Within DFT-r2SCAN, CrNb$_{2}$Zn (space group P4/mmm) is found to have an electronic DOS in a window of about ±0.2 eV centered on the Fermi energy of 0.440 states/eV per atom.